Computed values

[r2SCAN] Ni8In2Bi (P4/mmm), neutral In vacancy, 44-atom cell, from the pure elements: defect formation energy = 2.3 eV
[AM05] RbCaVCl₆ (rubidium calcium vanadium chloride) (P312), neutral native Cl interstitial, 27 atoms per supercell, pure elements as reference (remark: doubtful: it includes the strain energy of another functional's geometry): defect formation energy = -0.7 eV
[HSE06] Sc₄NiCu₃ intermetallic (P4/mmm), neutral Ni-on-Cu antisite defect (site 2 of 2), 32 atoms per supercell, pure elements as reference (remark: doubtful: it includes the strain energy of another functional's geometry): defect formation energy = -0.5 eV
[HSE06] GeTe, neutral Te vacancy in a sheet, 32-atom cell, Te-rich (remark: doubtful: it includes the strain energy of another functional's geometry): defect formation energy = 2.3 eV
[HSE06] CaCu6As2 (P4/mmm), neutral Cu-on-As antisite, 36-atom cell, from the pure elements (remark: doubtful: it includes the strain energy of another functional's geometry): defect formation energy = 0.7 eV
[vdW-DF3-opt2] Hf2GaN (R3m), neutral Ga-on-Hf antisite (site 1 of 2), 28-atom cell, from the pure elements (remark: doubtful: it includes the strain energy of another functional's geometry): defect formation energy = 2.8 eV
[r2SCAN] Pd₄NiCuSn₂ intermetallic (Pmmm), neutral vacancy on the Sn sublattice, 32 atoms per supercell, pure elements as reference: defect formation energy = 2.2 eV
[PBEsol] Cs4 H1 I1 Te1 (I4mm), neutral Te-on-I antisite defect, 35 atoms per supercell, pure elements as reference: defect formation energy = 2.1 eV
[vdW-DF2] Cu14AlSn (Amm2), neutral B interstitial, 48-atom cell, from the pure elements (remark: doubtful: it includes the strain energy of another functional's geometry): defect formation energy = 2.8 eV
[optB88-vdW] Ta2W2S3Se5 (P3m1), neutral Se-on-W antisite (site 1 of 2), 48-atom cell, from the pure elements (remark: doubtful: it includes the strain energy of another functional's geometry): defect formation energy = 5.1 eV
[LDA] murdochite-type Mg₆MnO₈, neutral native O interstitial, 30 atoms per supercell, pure elements as reference (remark: doubtful: it includes the strain energy of another functional's geometry): defect formation energy = 1.6 eV
[r2SCAN] As1 Se3 Y4 (Cmmm), neutral native Se interstitial, 32 atoms per supercell, pure elements as reference: defect formation energy = 1.5 eV
[PET-OMat-S (machine-learned potential)] Ca₂MnNi₄As₃ (calcium manganese nickel arsenide) (P-4m2), neutral vacancy on the Ni sublattice (site 2 of 3), 30 atoms per supercell, pure elements as reference (remark: not the ground state): defect formation energy = 0.8 eV
[r2SCAN+SOC] Pt1 Se1 Te1 (P3m1), neutral vacancy on the Se sublattice (site 2 of 4), 36 atoms per supercell, pure elements as reference (remark: doubtful: it includes the strain energy of another functional's geometry): defect formation energy = 1.7 eV
[PBEsol] Ca₂Pd₇GaP₃ (calcium palladium gallium phosphide) (I-4m2), neutral Ca-on-Pd antisite defect (site 3 of 4), 26 atoms per supercell, pure elements as reference: defect formation energy = 0.7 eV
[r2SCAN] CsScCdCl6 (P312), neutral Cd interstitial, 27-atom cell, from the pure elements: defect formation energy = 1.2 eV